monoclinic HfO$_2$, Ta replacing Hf complexed with S replacing O, charge -1, spin 1, on the O site with 3 Hf at a mean 2.08 Å, about C1 symmetry, nucleus: O with 3 Hf at 2.12 to 2.24 Å and 1 Ta at 2.24 Å, 2.24 Å from the atom with the most spin / HSE06 / ¹⁷O hyperfine coupling (A$_{xx}$ + A$_{yy}$ + A$_{zz}$)/3 1.30 MHz / anisotropic ¹⁷O hyperfine coupling constant b (A∥ = a + 2b) -1.94 MHz / ¹⁷O quadrupole coupling constant -1.66 MHz / η$_Q$ 0.14 / net spin within the atom's Voronoi cell 0.069 electrons / atomic p spin population ρ$_p$ (PAW sphere) 0.012 electrons